First-principles data

With r²SCAN+rVV10, we obtain for a short-circuited Ru(0001)/Hf$_{0.5}$Zr$_{0.5}$O$_{2}$(001)/Ru(0001) capacitor with a polar Pca2_1 film (8 cation planes thick, ordered alloy, hcp Ru strained to fit the film, abrupt single-domain model, polarization counted from cubic fluorite, polarized from bottom to top, with one O moved from the film's outermost layer into the electrode at the top interface, one per 79 Å², neutral cell, planes counted from the interface that the polarization points away from) (remark: not checked against measurements; the electrode is strained by up to 5.9%) a Fermi-level-referenced band shift from the defect at cation plane 7 of -0.11 eV and a Fermi-level-referenced band shift from the defect at cation plane 8 of -0.10 eV.